Simulation summary

[HSE] monoclinic HfO₂, S–H complex (S_O–Hᵢ), charge 0, spin 1/2, on the O site with 3 Hf at a mean 2.08 Å, about C1 symmetry, nucleus: S with 1 H at 1.84 Å and 3 Hf at 2.39 to 2.57 Å, part of the defect, 1.84 Å from the atom with the most spin (remark: this charge is never the stable one): ³³S nuclear quadrupole coupling constant = -20.1 MHz, nuclear quadrupole coupling asymmetry η = 0.27, spin-up minus spin-down electron count in the atom's Voronoi cell = 0.314 electrons, Ns↑ − Ns↓ in the atom's PAW sphere = 0.008 electrons, Np↑ − Np↓ in the atom's PAW sphere = 0.193 electrons, d contribution to the site's PAW-sphere spin magnetisation = 0.009 electrons
[r²SCAN on HSE06 geometries] alpha-quartz SiO₂ (space group P3₂21, #154), S–O complex (S_O–Oᵢ), charge -1, spin 1/2, about C1 symmetry, nucleus: S with 1 Si at 2.09 Å and 1 O at 2.40 Å, part of the defect and with the most spin (remark: this charge is never the stable one): ³³S nuclear quadrupole coupling constant = -36.2 MHz, spin-up minus spin-down electron count in the atom's Voronoi cell = 0.728 electrons